## 4H-SiC (space group P63mc), started as P63mc
revPBE+D3(BJ) results
remark: doubtful: it includes the strain energy of another functional's geometry
total-energy difference E − E_R3m: -0.47 meV/atom